Calculated properties

## La<sub>3</sub>NiN<sub>3</sub> in P4/mmm
MACE-MPA-0 (machine-learned potential) results
lowest q = 0 optical phonon frequency ν<sub>opt</sub> (minus sign if imaginary): 72.37 cm-1

## TiTaW<sub>3</sub> in Fmm2
MACE-MPA-0 (machine-learned potential) results
lowest q = 0 optical phonon frequency ν<sub>opt</sub> (minus sign if imaginary): 65.09 cm-1

## C24H12B2N4S4 in P-1, at 2 GPa
r²SCAN+D3(BJ) results
lowest q = 0 optical phonon frequency ν<sub>opt</sub> (minus sign if imaginary): 41.88 cm-1

## Ni<sub>2</sub>In in C2/m
MACE-MPA-0 (machine-learned potential) results
lowest q = 0 optical phonon frequency ν<sub>opt</sub> (minus sign if imaginary): 93.78 cm-1